{"compound": "GaAl3N2Sb2", "space_group": "Cmm2", "method": "LDA", "minimum optical phonon frequency ω_min at the Γ point (imaginary modes negative) [cm-1]": -84.81}
{"compound": "Ca2Y4SO7", "space_group": "R3m", "method": "SevenNet-0 (machine-learned potential)", "minimum optical phonon frequency ω_min at the Γ point (imaginary modes negative) [cm-1]": 71.35}
{"compound": "Co3PtSi4", "space_group": "R3", "system": "using the Co3NiSi4 cell parameters", "method": "r2SCAN", "ρ_ab (phonon-limited, 300 K) [μΩ-cm]": 34.48, "phonon-limited electrical resistivity ρ_c at 300 K [μΩ-cm]": 30.63, "electron-phonon coupling strength λ": 0.347, "300 K electron mean free path [nm]": 5.365}
{"compound": "Cd3Zn2S4Se", "space_group": "R3m", "system": "uniaxial [11-20] strain of -1.5%", "method": "PBE0+SOC", "average volume per atom [Å3/atom]": 23.6}
{"compound": "IrPdIn", "space_group": "C2/m", "method": "PBEsol", "density of states within about 0.2 eV of the Fermi energy [states/eV per atom]": 0.768, "Voigt–Reuss–Hill shear modulus [GPa]": 65.75, "modulus of elasticity (Hill average) [GPa]": 177.7, "direction-averaged Drude plasma frequency [eV]": 3.213, "ρ × λ (directional average) [10⁻¹⁶ Ω m²]": 14.69, "Poisson's ratio (Voigt–Reuss–Hill average)": 0.351}
{"compound": "Pd2S2IBr3", "space_group": "Pm", "method": "r²SCAN+rVV10", "formation energy [eV/atom]": -0.38}
{"compound": "HfRuTiSi2", "space_group": "I-4m2", "method": "PBEsol+DMFT", "long-time d-shell moment in the paramagnet (maximum over sites) [μ_B]": 0.137, "maximum equal-time d-shell moment [μ_B]": 1.598, "quasiparticle mass enhancement": 1.113}
{"compound": "Pt2Pd3", "space_group": "I4/mmm", "system": "+0.5% biaxial strain in the (110) plane", "method": "LAK", "density of states within about 0.2 eV of the Fermi energy [states/eV per atom]": 1.805}
{"compound": "TiZr5C3", "space_group": "R3", "method": "SevenNet-0 (machine-learned potential)", "Voigt–Reuss–Hill shear modulus [GPa]": 46.79, "modulus of elasticity (Hill average) [GPa]": 124.2, "C11 [GPa]": 218.5, "C12 [GPa]": 73.27, "C13 [GPa]": 81.64, "C33 [GPa]": 169.8}
{"compound": "SrSF6", "space_group": "C2", "method": "HSE06+BSE", "binding energy E_bind of the lowest momentum-direct exciton [eV]": 2.302, "excitation energy of the lowest-lying bright excitonic state [eV]": 4.027, "index of refraction n at a wavelength of 589 nm accounting for electron-hole attraction": 1.657}
{"compound": "Zr2TiSb", "space_group": "P4/mmm", "method": "r²SCAN+D3(BJ)-ATM", "formation energy [eV/atom]": -0.46}
{"compound": "CuSc2InN", "space_group": "P4/mmm", "method": "PBEsol", "remark": "doubtful", "direction-averaged Drude plasma frequency [eV]": 4.388, "ħω_p,c [eV]": 4.073, "ρ × λ parallel to the c axis [10⁻¹⁶ Ω m²]": 14.05}
{"compound": "LaSF", "space_group": "P4/nmm", "method": "PET-OMAD-S (machine-learned potential)", "C44 [GPa]": 28.51, "Poisson's ratio (Voigt–Reuss–Hill average)": 0.314, "polycrystalline P-wave velocity [km s⁻¹]": 4.813, "transverse wave speed c_T in a polycrystalline solid [km s⁻¹]": 2.507, "θ_D from elastic constants [K]": 313.4}
{"compound": "Ca2GaAl", "space_group": "R3m", "method": "rVV10", "average volume per atom [Å3/atom]": 29.7}
{"compound": "Co3Ga2Ge", "space_group": "Cmmm", "method": "HSE06", "density of states within about 0.2 eV of the Fermi energy [states/eV per atom]": 0.278, "near-E_F spin polarization [%]": -4.56, "largest local spin magnetic moment μ_spin [μ_B]": 1.032}
{"compound": "Ta6NiPt", "space_group": "Pm-3", "method": "PET-OMat-S (machine-learned potential)", "average volume per atom [Å3/atom]": 17.0}